First-principles data

Compound  Symmetry  System  Method  Remark  Result
Ta2Si  I4/mcm  randomly placed Ta atoms on Si sites, 6.2 per 100 lattice sites, or 19% of the Si sites, atoms at rest, averaged over directions  PBEsol + Kubo-Greenwood  not checked against measurements; spin-orbit coupling, which is left out, would probably raise it; many defects may have changed form on relaxing  electrical resistivity in the T → 0 limit 129 uOhm cm; residual resistivity per unit defect concentration 21 μΩ cm per % of sites
hexagonal Pd2Si  P-62m, No. 189  random distribution of interstitial oxygen, 12.2 defects per 100 lattice sites, static lattice, directionally averaged  r²SCAN + Kubo-Greenwood on PBEsol geometries  not checked against measurements; from only two cells; part may come from the host's own distortion; the lattice partly rebuilt itself on relaxing; a cell changed shape, which a film might not allow  electrical resistivity in the T → 0 limit 197 uOhm cm; residual resistivity per unit defect concentration 16 μΩ cm per % of sites
monoclinic AuAl  P21/m, No. 11  random vacancies on the Au sublattice, 6.0 defects per 100 lattice sites, i.e. 12% of the Au sublattice, static lattice, directionally averaged  LDA + Kubo-Greenwood on PBEsol geometries  not checked against measurements; the perfect host distorts too; a cell changed shape, which a film might not allow  electrical resistivity in the T → 0 limit 37.4 uOhm cm; residual resistivity per unit defect concentration 6.2 μΩ cm per % of sites
amorphous phase of Ir65P35  -  simulated melt quench, clamped nuclei  r²SCAN + Kubo-Greenwood on PBEsol geometries  this method missed its lab check on glasses; a learned potential made the glass  resistivity at 0 K 200 uOhm cm
cubic IrAl  Pm-3m, No. 221  aluminum atoms randomly occupying iridium lattice sites, 2.8 defects per 100 lattice sites, i.e. 6% of the Ir sublattice, static lattice, directionally averaged  LDA + Kubo-Greenwood on PBEsol geometries  not checked against measurements; over 15% unsure, as the sampled cells differ; the extrapolation to zero broadening is over 20% unsure; spin-orbit coupling, which is left out, would probably raise it  electrical resistivity in the T → 0 limit 46.0 uOhm cm; residual resistivity per unit defect concentration 16 μΩ cm per % of sites
hexagonal Al3Ir  P63/mmc, No. 194  anti-site disordering, LRO parameter 0.00, ordered = 1, random = 0, no phonons, orientation-averaged  PBEsol + Kubo-Greenwood  not checked against measurements; the perfect host distorts too; the lattice partly rebuilt itself on relaxing; a cell changed shape, which a film might not allow; not fully relaxed  electrical resistivity in the T → 0 limit 195 uOhm cm
cubic TaN  Fm-3m, No. 225  oxygen atoms randomly occupying nitrogen lattice sites, 5.8 defects per 100 lattice sites, i.e. 12% of the N sublattice, static lattice, directionally averaged  PBEsol + Kubo-Greenwood  not checked against measurements; over 15% unsure, as the sampled cells differ; may be somewhat high, as the method gives the perfect crystal a resistivity too; the perfect host distorts too; part may come from the host's own distortion; many defects may have changed form on relaxing; a cell changed shape, which a film might not allow; not fully relaxed  electrical resistivity in the T → 0 limit 84.6 uOhm cm; residual resistivity per unit defect concentration 15 μΩ cm per % of sites
Al3Ti  I4/mmm  antisite disorder, D022 structure, long-range order parameter 0.75, where 1 is ordered and 0 random, atoms at rest, averaged over directions  r²SCAN + Kubo-Greenwood on PBEsol geometries  not checked against measurements  electrical resistivity in the T → 0 limit 158 uOhm cm
tetragonal Al3Nb  I4/mmm, No. 139  anti-site disordering, tetragonal D0_22, chemical long-range order 0.50 (ordered: 1, random: 0), frozen lattice, mean over directions  PBEsol + Kubo-Greenwood  not checked against measurements; unreliable and perhaps mostly an artifact, as the method gives even the perfect crystal a sizable resistivity; the host has few or slow carriers, so it may be off severalfold; a cell changed shape, which a film might not allow  electrical resistivity in the T → 0 limit 160 uOhm cm
amorphous Ru80P20  -  melt-quenched, atoms at rest  LDA + Kubo-Greenwood on PBEsol geometries  the same calculation in r2SCAN missed its lab check on glasses; a learned potential made the glass  resistivity at 0 K 124 uOhm cm
cubic NiSi2  Fm-3m, No. 225  random distribution of interstitial nitrogen, 5.8 defects per 100 lattice sites, static lattice, directionally averaged  r²SCAN + Kubo-Greenwood on PBEsol geometries  not checked against measurements; not fully relaxed  electrical resistivity in the T → 0 limit 115 uOhm cm; residual resistivity per unit defect concentration 20 μΩ cm per % of sites
amorphous phase of Ir80Al20  -  simulated melt quench, clamped nuclei  r²SCAN + Kubo-Greenwood on PBEsol geometries  this method missed its lab check on glasses; a learned potential made the glass  resistivity at 0 K 122 uOhm cm
tetragonal Al3Zr  I4/mmm, No. 139  zirconium atoms randomly occupying aluminum lattice sites, D023 phase, concentration of 8% on the Al sublattice, or 5.8 per 100 total lattice sites, no thermal vibrations, isotropic average  LDA + Kubo-Greenwood on PBEsol geometries  not checked against measurements  electrical resistivity in the T → 0 limit 147 uOhm cm; residual resistivity per unit defect concentration 25 μΩ cm per % of sites
trigonal Ni2Al3  P-3m1, No. 164  aluminum atoms randomly occupying nickel lattice sites, 3.0 defects per 100 lattice sites, i.e. 8% of the Ni sublattice, static lattice, directionally averaged  PBEsol + Kubo-Greenwood  not checked against measurements; the extrapolation to zero broadening is over 20% unsure  electrical resistivity in the T → 0 limit 15.5 uOhm cm; residual resistivity per unit defect concentration 5.2 μΩ cm per % of sites
cubic Ta  Im-3m, No. 229  phosphorus atoms randomly occupying tantalum lattice sites, 3.0 defects per 100 lattice sites, static lattice, directionally averaged  LDA + Kubo-Greenwood on PBEsol geometries  not checked against measurements  electrical resistivity in the T → 0 limit 19.8 uOhm cm; residual resistivity per unit defect concentration 6.6 μΩ cm per % of sites
TiSi2  Fddd  antisite disorder, long-range order parameter 0.51, where 1 is ordered and 0 random, atoms at rest, averaged over directions  PBEsol + Kubo-Greenwood  not checked against measurements; the lattice partly rebuilt itself on relaxing; a cell changed shape, which a film might not allow; not fully relaxed  electrical resistivity in the T → 0 limit 164 uOhm cm